With PBE, we obtain for a neutral Si vacancy (V_Si) in ordered RuGe0.75Si0.25 [R3, No. 146] (32-atom host supercell, chemical potentials taken from the elemental phases) (remark: doubtful: it includes the strain energy of another functional's geometry) a formation energy of 2.62 eV.
With PBEsol, we obtain for Ga3NSb2 [I-4m2, No. 119] a lattice constant a of 3.907 Å, a lattice constant c of 17.07 Å, a density of 5.949 g/cm³, a mean distance to the nearest neighbour of 2.348 Å and a shortest distance between two atoms of 2.131 Å.
Calculations on HfSiO4 [I41md] with rev-vdW-DF2 (remark: doubtful: it includes the strain energy of another functional's geometry) yield an energy of mixing from SiO2 and HfO2 in the P42/mnm structure of 162.0 meV/atom.
Calculations on a (010)-oriented surface of FeNiB2 [Pmc21, No. 26] (11.7-Å-thick slab) with PET-OMat-S (machine-learned potential) yield a surface energy of 2.32 J/m².
With HSE06@PBE, we obtain for the (11-20) surface of Al3As2Sb [P3m1] (10.3 Å film) a calculated smallest direct gap of 1.357 eV.
Calculations on a sheet of ordered MoS0.25Se1.75 [Cm, No. 8] (2-layer stack) with r²SCAN+rVV10 (remark: doubtful) yield an electron affinity of 3.99 eV.
With LDA, we obtain for B11 TiAg a density of states within about 0.2 eV of the Fermi level of 0.476 states/eV per atom and a mean Fermi velocity of 3.806 10⁵ m/s.
Calculations on an Ag substitutional on Pt (Ag_Pt) in FePtNi6 [Fm-3m, No. 225] (substituted fraction x = 1/4) with MACE-MPA-0 (machine-learned potential) yield a substitution energy of 1.54 eV.
With PET-OMat-S (machine-learned potential), we obtain for CoCuSn2 [P-3m1] a bulk modulus of 96 GPa.
Calculations on a (11-20)-oriented surface of Sc2V [P-6m2, No. 187] (9.4-Å-thick slab) with PBE (remark: doubtful: it includes the strain energy of another functional's geometry) yield a surface energy of 1.53 J/m².
With PBEsol, we obtain for NaLi3AgCl3Br2 [Imm2, No. 44] a mean distance from Li to its 6 nearest neighbours of 2.691 Å.
Calculations on a (110)-oriented surface of AlAs (16.2-Å-thick slab) with HSE06@PBE yield a calculated band gap of 1.68 eV. When bulk AlAs (F-43m) is measured, the band gap is 2.2 eV (298 K).
With PBEsol, we obtain for a (10-10) film of NbN (thickness: approx. 8 Å) a work function of 3.71 eV.
Calculations on Ta3Ti2C5 [C2/m, No. 12] with PBEsol yield a formation energy of -0.82 eV per atom.
With RPBE, we obtain for the (010) surface of orthorhombic PtSi [Pnma] (7.2 Å film) a calculated band gap of 0.00 eV. In experiments on bulk PtSi (B31, Pnma), the band gap is 0 eV (a metal, no gap).
Calculations on a Zn substitutional on Ga (Zn_Ga) in Ti2Ga [P63/mmc, No. 194] (substituted fraction x = 1/12) with LDA yield a density of states within about 0.4 eV of the Fermi level of 1.130 states/eV per atom.